monoclinic HfO₂ in No. 14, defect pair of an indium substitutional on hafnium and an aluminum substitutional on hafnium, q = -2 by DFT-r2SCAN -> net Bader charge of one oxygen atom located 3.9 Å from the center of the defect, for the lower-valued of 2 kinds of site there -1.41 e, net Bader charge of one oxygen atom located 3.9 Å from the center of the defect, for the higher-valued of 2 kinds of site there -1.34 e, Bader effective charge of an individual O atom at a distance of 4.2 Å from the defect center -1.35 e